Simulation summary

compound, symmetry, system, theory, remark, defect formation energy [eV]
2H-aluminium nitride, -, "neutral N vacancy defect, N-rich chemical potentials, 48 atoms per supercell, biaxial ε∥ = +2.4% in (0001)", r2SCAN meta-GGA, doubtful: it includes the strain energy of another functional's geometry, 6.68
In2GaAlAs4, "R3m, #160", "neutral In vacancy defect (site 2 of 2), 32-atom supercell, referenced to the pure elements", GGA-PBE, doubtful: it includes the strain energy of another functional's geometry, 2.32
In3GaPSb3, "Amm2, #38", "neutral P vacancy defect, 32-atom supercell, referenced to the pure elements", GGA-PBEsol, -, 2.04
KCuNb2O6, "R32, #155", "neutral K vacancy defect, 40-atom supercell, referenced to the pure elements", MACE-MPA-0 (machine-learned potential), -, 2.04
rock-salt strontium monoxide, "Fm-3m, #225", "neutral Sr vacancy defect, Sr-rich limit, 32-atom supercell", GGA-PBEsol, -, 7.72
HfZr2TiO8, "I-42m, #121", "neutral Hf-on-Zr antisite, 24-atom supercell, referenced to the pure elements", GGA-PBEsol, doubtful, -0.07
ordered InSe0.75S0.25, "P3m1, #156", "neutral In self-interstitial, 32-atom supercell, referenced to the pure elements", PBE+D3(BJ), -, 1.41
KMo2AgC2, "P-6m2, #187", "neutral Ag-on-C antisite, 24-atom supercell, referenced to the pure elements", DFT-LDA, doubtful: it includes the strain energy of another functional's geometry, 2.22
TiAg, "P4/nmm, #129", "neutral Ag vacancy defect, Ag-rich limit, 32-atom supercell", DFT-LDA, -, 1.38
ordered AlAs0.5Sb0.5, "P1, #1", "neutral Al vacancy defect (site 1 of 6), 24-atom supercell, referenced to the pure elements", RPBE, doubtful: it includes the strain energy of another functional's geometry, 2.57
Ni2CuAl3, P4mm, "neutral Cu-on-Al antisite (next to 8 Al, 1 Cu and 5 Ni), 24-atom cell, from the pure elements", GGA-PBEsol, -, 0.66
MgCdSn2O6, "R3, #146", "neutral interstitial Cu atom, 40-atom supercell, referenced to the pure elements", DFT-LDA, doubtful: it includes the strain energy of another functional's geometry, 2.91